Computed values

| crystal | symmetry | functional | remark | result | measured |
|---|---|---|---|---|---|
| Nd1 Sb1 Te3 Y1 | Pmm2, No. 25 | r²SCAN+rVV10 | - | formation energy -1.40 eV per atom | - |
| Zr2HS3Cl3 | Cm | r²SCAN+rVV10 | - | energy above competing phases 50 meV/atom | - |
| HfTiZnB2 | Amm2 | r²SCAN | - | formation energy -0.75 eV per atom | - |
| ZnSiP2 | Pna21 | an optimally tuned hybrid (PBE-based) | - | tuned share of exact exchange at short range 24.9 %; spread of the Wannier function that it's tuned on 2.97 Å² | - |
| O3 Sr2 Tl2 | R-3m, No. 166 | r²SCAN | - | static dielectric constant 18.7 | - |
| Cs3 H3 S2 | C2/m, No. 12 | HSE06 | - | calculated band gap 4.01 eV | - |
| Au1 Cl4 I1 | C2/m, No. 12 | HSE06 | - | calculated least direct gap 1.55 eV | - |
| KBeAs | Cmcm | HSE06 | without LO-TO splitting | highest zone-center phonon frequency 665 cm⁻¹ | - |
| Ca1 Pb1 Sr1 | Pnma, No. 62 | r²SCAN+rVV10 | - | density-of-states mass of the electrons 0.42 mₑ; electron mass in the lightest direction 0.11 mₑ; electron mass in the heaviest direction 0.84 mₑ; electrons' distance to the next band at their edge 0.36 eV; density-of-states mass of the holes 0.89 mₑ; hole mass in the lightest direction 0.16 mₑ | - |
| Au4 Ba1 Sn12 | Im-3, No. 204 | GGA-PBEsol | - | mean linear thermal expansion at 300 K in the full quasi-harmonic approximation by PBEsol 13.6 10⁻⁶/K; share of the other modes' expansion at 300 K that stiffening modes cancel, by PBEsol 1 % | - |
| MoH | Fm-3m | GGA-PBE | - | formation energy 0.04 eV per atom | - |
| Cd1 Pd1 | P4/mmm, No. 123 | r²SCAN | - | formation energy -0.46 eV per atom | - |
| Li2 N2 Zr1 | P-3m1, No. 164 | DD-r²SCANH with spin-orbit coupling | - | excess of the least direct gap over the band gap by DD-r2SCANH 0.75 eV | - |
| Ta2WB2 | P4/mbm | r²SCAN | - | volume 12.2 Å³ per atom | - |
| Bi1 Li1 O2 | C2/c, No. 15 | r²SCAN | - | density 6.93 g/cm³; energy above competing phases 5 meV/atom; cohesive energy 3.98 eV/atom | - |
| O6 Th1 Ti2 | C2/c, No. 15 | r²SCAN | - | density 6.43 g/cm³; energy above competing phases 2 meV/atom; cohesive energy 7.21 eV/atom | density = 6.462 g/cm³ (α, single crystal, from lattice constants, X-ray) |